At the DFT (r2SCAN) level, ScInN2 [P2/m] shows a mean distance from the In site to its 6 nearest neighbours of 2.316 Å.
According to r2SCAN+D3(BJ), In3AsS2Se4 [Cm] has a mean distance from the In site to its 6 nearest neighbours of 2.732 Å.
According to r2SCAN+D3(BJ), InSbSeTe2 [C2/m] has a mean distance from the In site to its 6 nearest neighbours of 2.890 Å.
According to hybrid DFT (HSE06), In2S3 [C2/m] has a mean distance from the In site to its 6 nearest neighbours of 2.644 Å.
At the DFT (r2SCAN) level, In2C3 [C2/m] shows a mean distance from the In site to its 6 nearest neighbours of 2.666 Å.
At the DFT (r2SCAN) level, Sc5InN6 [P2/m] shows a mean distance from the In site to its 6 nearest neighbours of 2.310 Å.